When Ru diffusion along the coincidence interface of Cu(111) with two sheets of graphene (matched at 12:13 surface cells, rotated by 16.1°, graphene strained by -1.5% and -1.5%) is calculated with RPBE+D4 (remark: the same calculation in r2SCAN missed its lab check; an idealized interface), the Ru_Cu–V_Cu pair migration barrier along [-101] is 1.21 eV and the Ru_Cu–V_Cu pair migration barrier along [1-21] is 1.21 eV.